Simulation summary

formula  space group  case  method  result
Sr2PtGeO6  Fm-3m  -  r²SCAN  formation energy -2.0 eV atom⁻¹
Ta3Au2C  P3m1  -  r²SCAN  theoretical density 16.44 g/cm3; energy relative to competing phases 110 meV/atom; energy of cohesion 6.68 eV atom⁻¹; N(E_F) 0.86 per eV per atom
CaIn2P2  R-3m  -  r2SCAN for the defects, against the other code's G0W0 band edges  p-type Fermi-level pinning energy relative to the G₀W₀ valence band maximum -0.79 eV; n-type Fermi-level limit below the G₀W₀ conduction band edge -0.22 eV
BiCr8TiSn7As7O48  C2  -  r2SCAN+U  modulus of rigidity 116 GPa; tensile modulus 296 GPa
Ti2Cu2P3(01-15) slab  R-3m  slab: large  r²SCAN  H2O adsorption energy (r2SCAN) -0.68 eV; NH3 adsorption energy (r2SCAN) -0.98 eV; r²SCAN relative adsorption energy ΔΔE_ads(H2O − NH3) 0.30 eV
MoTeO6  R-3  element: O  r2SCAN+U  surface oxygen vacancy formation energy 0.78 eV
Ba16CrV7F48  P-1  -  r2SCAN+U  modulus of rigidity 17 GPa; tensile modulus 46 GPa
TiAl2Si  I4/mmm  -  r²SCAN  calculated electronic band gap 0.0 eV